DFT results

In-Ga-Zn oxide (amorphous, 3:2:1 metal atomic ratio), In atom (with a share of the trapped electrons; neighbours O at 2.15, 2.17, 2.29 and 2.44 Å; nearest metal Zn at 2.75 Å; 3.81 Å from the defect) at interstitial H (charge -1; as a hydroxyl; nearest metals Zn at 2.4 Å, Ga at 2.4 Å, Ga at 2.5 Å, Ga at 2.7 Å and In at 2.9 Å)
functional: r2SCAN
remark: a learned potential made the glass; metals trap two of the electrons, and in HSE06 such forms are almost never as stable as charge +1; includes a lasting rearrangement of the glass
gain of s electrons in the atom's sphere (relative to the same atom without the defect): 0.12

α-aluminum(III) oxide, point defect Ta_Al, charge +1, spin 1/2, about C1 symmetry, nucleus: Al with 6 O at 1.84 to 1.98 Å, 3.29 Å from the atom with the most spin
functional: r²SCAN on HSE06 geometries
remark: the isotropic part lacks core polarization
isotropic ²⁷Al hyperfine coupling a: 23.4 MHz
axial ²⁷Al hyperfine coupling b (A∥ = a + 2b): 1.35 MHz